First-principles data

Formula, Functional, Remark, Result
gas-phase reaction GaH3(OMe2) → GaH3 + Me2O, CCSD(T)//PBE0-D3(BJ), -, BDE at 298 K 67.8 kJ mol⁻¹
gas-phase reaction P(OiPr)3 → P(OiPr)2 + OiPr, ωB97M-V//PBE0-D3(BJ), not checked against measurements, BDE at 298 K 395.5 kJ mol⁻¹; Gibbs free energy of reaction at 298 K and 1 bar 334 kJ mol⁻¹; Gibbs free energy of reaction at 500 K and 1 bar 290 kJ mol⁻¹; Gibbs free energy of reaction at 700 K and 1 bar 246 kJ mol⁻¹